Hf10Ga6N (space group P-31m) was studied in r2SCAN meta-GGA, where its mean interband ε″ (800–2500 nm) equals 30. Within r2SCAN meta-GGA, Mg2 Pd1 Pt9 (space group P4/mmm) is found to have an absorptive part of the interband relative permittivity at 3 eV of 12 and an absorptive part of the interband relative permittivity at 5 eV of 4.5.